First-principles data

TiN(111), with a full layer of F in the places of the next N, reaction F* + Hf(NMe2)4 → NMe2* + HfF(NMe2)3 (Hf(NMe2)4 = tetrakis(dimethylamido)hafnium), 0.93 nm² cell, gas at 10 Pa
functional: transition-state theory on r²SCAN+rVV10
remark: this method missed its lab check on sticking probabilities; crowded by its periodic images; the product isn't quite the equation's; the saddle may be that of another motion
log10(k_−1/s⁻¹) for the reverse step at 250 °C: 10.8